First-principles data

When YZnPSe (space group R-3m) is calculated with rev-vdW-DF2, the calculated energy gap is 0.63 eV. We ran r2SCAN meta-GGA on MoN4W3 (space group Fmm2, orthorhombic) and found that its calculated energy gap is 0.00 eV. When BrMgSbTe2 (space group C2/m, monoclinic) (using the MgSbTe2I cell parameters) is calculated with mBEEF, the calculated energy gap is 1.40 eV. When CaO6SeZr (space group P312, trigonal) is calculated with HSE06 hybrid DFT, the calculated energy gap is 3.94 eV. We ran r2SCAN meta-GGA on Be2S5Zn3 (space group R3m, rhombohedral) (-1.2% [0001] uniaxial strain) and found that its calculated energy gap is 3.28 eV. We ran DFT (PBEsol) on FeMnPb2 (space group P4/mmm, tetragonal) and found that its calculated energy gap is 0.00 eV. We ran PBEsol+DMFT on GePdS2Se (space group C2/m, monoclinic) (biaxially strained by -0.75% in the (010) plane) and found that its calculated energy gap is 1.16 eV. When TaCo2 (space group Fd-3m) is calculated with rev-vdW-DF2, the calculated energy gap is 0.00 eV. When RuAg2O2F4 (space group C2/m) (-2% biaxial strain in the (010) plane) is calculated with TPSSh, the calculated energy gap is 1.59 eV. We ran r2SCAN meta-GGA on CdHgSeTe (space group Fmm2, orthorhombic) (remark: doubtful: the gap is so narrow that the bands may be crossed or inverted) and found that its calculated energy gap is 0.14 eV. When S (space group I4/mmm, tetragonal) (at 2 GPa) is calculated with HISS, the calculated energy gap is 0.00 eV. As measured, S (native sulfur, Fddd) at ambient pressure has a band gap of 2.6 eV (approximate). When CrMgRu2Zn (space group Pmmn, orthorhombic) (biaxially strained by +0.75% in the (100) plane) is calculated with HSE06 hybrid DFT, the calculated energy gap is 0.00 eV.